DFT results

* N_i point defect near the SiO$_2$-on-Si$_3$N$_4$ interface, 1.2 Å from interface 1 in a-SiO$_2$, bonded to 1 N for q = +3 and to 3 Si for q = -3: DFT-HSE06 (remark: one site in one model; the defect moves or rebonds away from this site; its depth differs with its charge; this method missed its lab check) thermodynamic transition level ε(+1/0) relative to the valence band maximum of amorphous Si$_3$N$_4$ 0.65 eV, CTL (+1/0) depth below the a-Si$_3$N$_4$ CBM 3.79 eV, thermodynamic transition level ε(+1/0) relative to the valence band maximum of amorphous SiO$_2$ 3.06 eV, CTL (+1/0) depth below the a-SiO$_2$ CBM 4.41 eV, thermodynamic transition level ε(0/-1) relative to the valence band maximum of amorphous Si$_3$N$_4$ 1.49 eV, CTL (0/-1) depth below the a-Si$_3$N$_4$ CBM 2.95 eV